Computed values

RPBE//rev-vdW-DF2 run on reaction MoCp(CO)2(NO)* → Mo(cyclo[CCHCHCHCH])(CO)2(NO)* + H* on Mo(110) precovered with 11.4 O per nm², 1.75 nm² of surface per periodic cell (remark: the layer rearranges into a higher form than its reference, and a lower one may exist; the layer has a lower arrangement that the search missed) finished: forward activation barrier from the adsorbed reactant = 1.28 eV
RPBE//rev-vdW-DF2 run on CH3CH(CH2)CH3 transfer from adsorbed Al(CH3CH(CH2)CH3) to the Al-terminated NiAl(100) surface leaving an adsorbed Al atom (remark: the barrier may be too low, as DFT didn't follow the whole path) finished: forward activation barrier from the adsorbed reactant = 1.11 eV